DFT results

Formula; Space group; System; Method; Remark; Energy difference ΔE with respect to the I212121 ordered configuration [meV atom⁻¹]
tetragonal Cd2SSe; No. 115; 33% unlike-species pairs, P-4m2 ordering; Stillinger-Weber (force field); -; 1.189
SnSSe; C2; C2 order; MACE-MPA-0 (machine-learned potential); -; -3.360
tetragonal SnSi3Ge4; No. 115; -; HSE03; doubtful: it includes the strain energy of another functional's geometry; 7.166
monoclinic AgGaSSe; No. 5; C2 atomic arrangement; HSE06; doubtful: it includes the strain energy of another functional's geometry; 2.428